α-tin monoxide, W incorporated on the Sn sublattice by DFT-HSE06 -> distance between W and its nearest neighbor O in the +2 charge state 1.88 angstrom, W dopant offset from the lattice site at q = +2 0.52 angstrom
α-cristobalite SiO2(101) with 2.4 OSiMe3 and 2.4 OH per nm², C atom (bonded to 3 H and Ga; one of 3 alike) of intact adsorbed GaMe3, coverage 0.61 per nm² by r2SCAN on r2SCAN+rVV10 geometries (remark: one of several forms of this termination) -> C Bader charge (ground state) -0.35 e, atoms-in-molecules (AIM) charge on C with the core vacancy present and its charge counted -1.20 e, Bader electrons gained by the adsorbate upon core-hole creation (overestimates the charge transfer) 0.10, highest minus lowest initial-state C 1s core-level shift (CLS) among like atoms 0.37 eV
amorphous ternary oxide containing indium and gallium in a mole ratio of 1 to 1, O atom (neighbours Ga at 1.87 Å (which has 4 O), In at 2.12 Å (5 O), In at 2.13 Å (4 O); 2.33 Å from the defect) at an O vacancy (charge +1; the missing O was bonded to 2 In and 1 Ga; nearest metals Ga at 1.7 Å, In at 1.9 Å, In at 2.7 Å, Ga at 3.1 Å and Ga at 3.2 Å) by HSE06 on r2SCAN geometries (remark: not checked against measurements; a learned potential made the glass; this form is never the stable one in HSE06) -> ¹⁷O Fermi contact term -47.3 MHz, ¹⁷O hyperfine principal value (smallest in magnitude) -35.5 MHz, principal ¹⁷O HFCC (middle in magnitude) -35.8 MHz, principal value of A(¹⁷O) with the largest magnitude -70.6 MHz
thermal ALD of Mo3Si on Si-terminated Mo3Si(110) from Mo((CH3)3CN)2(N(CH3)2)2, then SiH3CH3, doses: 10 Pa for 2 s then 100 Pa for 10 s, with 5 s purges by a mean-field microkinetic model on rev-vdW-DF2 (worse than guessing on published processes) (remark: this model missed its lab check; growth from the precursor alone may be false; the model has no sink for the precursor's carbon, so any that stays limits growth; saturation is unsure, as dense layers rebuild the surface; no growth of Mo3Si, with solid SiC favoured; that may be false, as this functional puts deposition too far uphill; the precursor alone deposits more if its residues can form a compound) -> net Mo gain per ALD cycle at a substrate temperature of 400 °C 0.00 atoms/nm², net Si gain per ALD cycle at a substrate temperature of 400 °C 0.00 atoms/nm²